Simulation summary

DFT (r2SCAN) gives NiCo2FeSe4 in I-4, #82 a volume of 21 Å^3/atom. DFT (r2SCAN) predicts that MgCN2 in I-42d, #122 has a volume of 8 Å^3/atom. HSEsol predicts that Tl2ZnSiSe4 in I-42m has a volume of 25 Å^3/atom. DFT (PBE) predicts that YMn3Co3P4 in P-6m2 has a volume of 12 Å^3/atom.